| formula | space group | system | theory | remark | result |
|---|---|---|---|---|---|
| rhombohedral MgZnSn$_{2}$O$_{6}$ | R3, No. 146 | - | HSE06 | - | atomic volume 11.2 Å3/atom |
| cubic CsSnCl3 | Pm-3m | - | r2SCAN with spin-orbit coupling | - | valence-band-edge valley splitting calculated with r²SCAN 0.000 meV |
| rhombohedral CaTi$_{3}$N$_{4}$ | R$\bar{3}$m, No. 166 | - | r²SCAN | - | atomic volume 10.4 Å3/atom |
| orthorhombic Ra$_{2}$Pt$_{2}$Hg | Immm, No. 71 | - | r²SCAN | - | computed band gap 0.00 eV |
| tetragonal SrPrCrO$_{4}$ | I4mm, No. 107 | - | r²SCAN | 4f moments left out | largest atomic magnetic moment 2.28 μB; saturation magnetisation μ_0M_s 0.00 T; energy gain of the FM state over the most stable alternative spin configuration -99 meV per magnetic atom |
| orthorhombic V$_{2}$B$_{3}$ | Cmcm, No. 63 | compare: mixture | RPBE against the same mixture | - | E$_{RPBE}$(compound) − E$_{RPBE}$(competing-phase mixture) -3 meV atom⁻¹ |
| monoclinic KInI$_{2}$Br$_{2}$ | Cc, No. 9 | - | r2SCAN, static, by perturbation theory | - | static powder SHG coefficient 5.97 pm/V; static SHG coefficient d for parallel polarizations in the optimal direction 9.76 pm/V |
| cubic PtGeS | P2$_{1}$3, No. 198 | temperature: 300 | Boltzmann equation in PBEsol | - | PBEsol mean lattice thermal conductivity κ$_{L}$ at 300 K 27.2 W/(m·K) |
| rhombohedral ScHfI$_{6}$ | R3, No. 146 | - | r2SCAN+rVV10 | - | atomic volume 37.2 Å3/atom |
| CaTiN2 | P4/nmm | - | r²SCAN | without LO-TO splitting | highest optical phonon frequency at Γ 847 cm⁻¹ |
| tetragonal NaYGe$_{2}$N$_{4}$ | I$\bar{4}$, No. 82 | - | LDA | - | atomic volume 12.2 Å3/atom |
| tetragonal SrOsSi$_{3}$ | I4mm, No. 107 | - | r²SCAN | - | total magnetic moment per atom 0.00 μB per atom |
| tetragonal Cu$_{2}$GaBSe$_{4}$ | I$\bar{4}$, No. 82 | - | r2SCAN, averaged at 300 K | - | average hole effective mass 0.80 m_0 |
| triclinic Sb$_{2}$(AsO$_{4}$)(PO$_{4}$) | P$\bar{1}$, No. 2 | - | DD-r2SCANH with spin-orbit coupling | - | computed band gap 6.15 eV |
| MgPd2Sn2 | P-4m2 | - | r²SCAN | - | atomic volume 23.5 Å3/atom |
| cubic Pt$_{7}$Ga | Fm$\bar{3}$m, No. 225 | - | r²SCAN | - | ΔE$_{f}$ -0.22 eV/atom |